We ran r2SCAN+rVV10 on AgNi7 (space group P4/mmm, #123) (with the lattice vectors of AgCu7) and found that its net magnetization is 0.64 μ_B/atom.
We ran PET-MAD-S 1.6 (machine-learned potential) on Cu2HgSiSe2S2 (space group Fmm2) and found that its volume per atom is 20.9 Å³/atom.